Computed values

| crystal | theory | remark | result |
|---|---|---|---|
| melt-quenched amorphous HfAlZrON (29.7 at.% Hf, 5.6 at.% Al, 1.9 at.% Zr, 45.9 at.% O and 17 at.% N) | r2SCAN+rVV10 | a learned potential made the glass; this method failed its lab check; its conductivities tend to be low | Allen-Feldman thermal conductivity (600 K) 0.973 W/(m K) |
| amorphous Sn35In26Ga24Si15 oxide | r2SCAN+rVV10 | a learned potential made the glass | harmonic heat capacity (100 K) 0.173 J/(g K); harmonic heat capacity (150 K) 0.259 J/(g K); harmonic heat capacity (200 K) 0.326 J/(g K); harmonic heat capacity (250 K) 0.378 J/(g K); harmonic heat capacity (300 K) 0.417 J/(g K); harmonic heat capacity (400 K) 0.469 J/(g K) |